First-principles data

According to r2SCAN0, rhombohedral CaF6MgNa2 (space group R3) has a calculated minimum direct band gap of 10.33 eV and a density of 2.89 g/cm3.